Calculated properties

Crystal & Space group & Method & ΔH_f [eV/atom] \\
\hline
Pt4Pd5Zn4 & I4/m, No. 87 & r2SCAN meta-GGA & -0.4 \\
Pt2NiCu9 & P-3m1 & r²SCAN+rVV10 & -0.1 \\